Computed values

Within GGA-PBE, the (11-20) surface plane of hexagonal Nb4C2PS (No. 187) (6.6 Å film) is found to have a surface energy σ of 2.2 J m⁻².

The Pb_{Si} (q = 0) defect in rhombohedral PbSiGe2 (No. 160) (28-atom cell) was studied in GGA-PBEsol, where its avg. 1NN radial relaxation around the defect (+ outward, − inward) equals 0.237 Å and its max. displacement of host atoms equals 0.263 Å.

Within GGA-PBE, the (11-20) surface plane of trigonal Cd2AsCl (No. 156) (9.0 Å film) is found to have an electron affinity χ of 4.4 eV.

Within MACE-MPA-0 (machine-learned potential), the (001) surface plane of monoclinic hafnium titanate (No. 12) (21.6 Å film) is found to have a surface energy σ of 1.6 J m⁻².

Within GGA-PBE, the (010) surface of Cu2ClI (Pmc21) (21.0 Å film) is found to have a VBM depth below vacuum of 4.8 eV.

Ca4Zr4S7O5 (P1) was studied in GGA-PBE (remark: doubtful: the cell and its end members may not have kept one structure), where its energy of mixing ΔE_mix (reference states: CaZrO3 and CaZrS3, both in space group Pnma) equals 99.06 meV per atom.

Within GGA-PBE, spinel zinc aluminum sulfide is found to have a unit-cell edge length a of 10.09 Å. In the lab, it shows a = 9.988 Å (spinel, low-temperature form).

Within HSE06@PBE, the (001) surface plane of monoclinic GeSiO4 (No. 4) (21.4 Å film) is found to have an electron affinity χ of 4.9 eV.